Computed values

Compound  Space group  Case  expt.  Theory  Result
AlNdO3 perovskite  R-3c  -  formation enthalpy -1794.1 kJ/mol (perovskite, 298 K)  r2SCAN meta-GGA  E_f -3.60 eV per atom
Nb2Ba7O12  R32  (10-10) face  -  r2SCAN meta-GGA  ionization energy 4.01 eV